Computed values

compound  space group  case  functional  remark  result
In₂Al₂S₂TeSe  Pm  -  DFT-PBEsol  -  volumetric mass density 4.806 g/cm^3; nearest-neighbor distance averaged over all atoms 2.433 angstrom; lattice parameter a 4.536 angstrom; lattice parameter b 3.977 angstrom; c-axis lattice parameter 10.62 angstrom; lattice parameter β (conventional cell) 90.50 degrees
TiTaCo₂Ge₂  P4mm  -  DFT (r2SCAN)  -  volumetric mass density 9.811 g/cm^3; nearest-neighbor distance averaged over all atoms 2.468 angstrom; lattice parameter a 3.670 angstrom; c-axis lattice parameter 6.182 angstrom; average nearest-neighbor distance at the 8-coordinate Co site 2.491 angstrom
MgCu₄Te₂Se₃  P1  -  DFT-PBEsol  -  volumetric mass density 5.634 g/cm^3; nearest-neighbor distance averaged over all atoms 2.394 angstrom; lattice parameter a 5.580 angstrom; lattice parameter b 6.845 angstrom; c-axis lattice parameter 7.008 angstrom; average nearest-neighbor distance at the 4-coordinate Cu site 2.412 angstrom
PbMg₃SeTe₃  Pmm2  -  DFT (r2SCAN)  -  volumetric mass density 4.394 g/cm^3; nearest-neighbor distance averaged over all atoms 2.734 angstrom; lattice parameter a 4.655 angstrom; lattice parameter b 9.095 angstrom; c-axis lattice parameter 6.622 angstrom; average nearest-neighbor distance at the 4-coordinate Mg site 2.775 angstrom
SiGeO₄  Cm  -  hybrid DFT (HSE06)  -  volumetric mass density 2.717 g/cm^3; nearest-neighbor distance averaged over all atoms 1.644 angstrom; lattice parameter a 10.20 angstrom; lattice parameter b 8.948 angstrom; c-axis lattice parameter 5.068 angstrom; lattice parameter β (conventional cell) 119.5 degrees
zinc blende SiGe  F4̄3m  +2.25% uniaxial strain parallel to [110]  hybrid DFT (HSE06)  -  volumetric mass density 3.858 g/cm^3; nearest-neighbor distance averaged over all atoms 2.405 angstrom; shortest center-to-vertex distance in the Ge coordination polyhedron 2.405 angstrom; distance from germanium to the furthest atom in its first coordination sphere 2.425 angstrom; mean transverse strain ε_trans -0.427 %
Ga₃B₂As₄Sb  Cm  -  DFT (r2SCAN)  -  volumetric mass density 5.463 g/cm^3; nearest-neighbor distance averaged over all atoms 2.252 angstrom; lattice parameter a 12.66 angstrom; lattice parameter b 3.800 angstrom; c-axis lattice parameter 9.428 angstrom; lattice parameter β (conventional cell) 119.0 degrees
Pd₄AlGa₃  Im3̄m  -  DFT (r2SCAN)  -  volumetric mass density 9.529 g/cm^3; nearest-neighbor distance averaged over all atoms 2.656 angstrom; lattice parameter a 6.133 angstrom; mean Al–neighbor distance (8 nearest neighbors) 2.656 angstrom; mean Ga–neighbor distance (8 nearest neighbors) 2.656 angstrom
NaErPoTe  R-3m  -  DFT-PBEsol  not the ground state  volumetric mass density 6.900 g/cm^3; nearest-neighbor distance averaged over all atoms 3.119 angstrom; lattice parameter a 4.396 angstrom; c-axis lattice parameter 45.46 angstrom; average nearest-neighbor distance at the 6-coordinate Er site 3.096 angstrom
Cs₂RbAuC₄N₄  Cc  -  DFT (r2SCAN)  -  volumetric mass density 3.689 g/cm^3; nearest-neighbor distance averaged over all atoms 1.738 angstrom; lattice parameter a 14.39 angstrom; lattice parameter b 10.00 angstrom; c-axis lattice parameter 8.674 angstrom; lattice parameter β (conventional cell) 109.8 degrees
TiPtSi  F4̄3m  -  DFT (r2SCAN)  -  volumetric mass density 8.900 g/cm^3; nearest-neighbor distance averaged over all atoms 2.542 angstrom; lattice parameter a 5.870 angstrom; smallest separation between any platinum atom and another atom 2.542 angstrom
Ga₅N₃Sb₂  R3m  -  DFT (r2SCAN)  -  volumetric mass density 6.184 g/cm^3; nearest-neighbor distance averaged over all atoms 2.203 angstrom; lattice parameter a 3.166 angstrom; c-axis lattice parameter 58.84 angstrom; average nearest-neighbor distance at the 4-coordinate Sb site 3.067 angstrom
Na₂InYIBr₅  P1  -  DFT (r2SCAN)  -  volumetric mass density 3.723 g/cm^3; nearest-neighbor distance averaged over all atoms 2.888 angstrom; lattice parameter a 7.466 angstrom; lattice parameter b 7.570 angstrom; c-axis lattice parameter 8.156 angstrom; average nearest-neighbor distance at the 6-coordinate Y site 2.852 angstrom
AuHg₂AlS₄  I4̄2m  -  hybrid DFT (HSE06)  -  volumetric mass density 6.699 g/cm^3; nearest-neighbor distance averaged over all atoms 2.376 angstrom; lattice parameter a 5.762 angstrom; c-axis lattice parameter 11.25 angstrom; average nearest-neighbor distance at the 4-coordinate Au site 2.540 angstrom
Hf₃TaO  Pm3̄m  +1.5% uniaxial strain parallel to [110]  DFT (r2SCAN)  -  volumetric mass density 13.84 g/cm^3; nearest-neighbor distance averaged over all atoms 2.401 angstrom; shortest center-to-vertex distance in the Hf coordination polyhedron 2.200 angstrom; distance from hafnium to the furthest atom in its first coordination sphere 2.235 angstrom; mean transverse strain ε_trans -0.402 %
Mg₂ZnTe₃  Cc  -  hybrid DFT (HSE06)  -  volumetric mass density 4.278 g/cm^3; nearest-neighbor distance averaged over all atoms 2.711 angstrom; lattice parameter a 7.785 angstrom; lattice parameter b 13.51 angstrom; c-axis lattice parameter 7.768 angstrom; lattice parameter β (conventional cell) 109.3 degrees